DFT results

Within HSE06, FrMnCl3 (P63/mmc, No. 194) (remark: not the ground state) is found to have a net magnetization of 1.00 μ_B/atom.

Within mBEEF, YCo2SiSb (I4mm, No. 107) is found to have a net magnetization of 0.29 μ_B/atom.

Co3Pt6NiPd2 (P-1, No. 2) was studied in LDA, where its net magnetization equals 0.73 μ_B/atom.

ScMnPb (P63/mmc) was studied in r2SCAN+rVV10, where its net magnetization equals 1.05 μ_B/atom.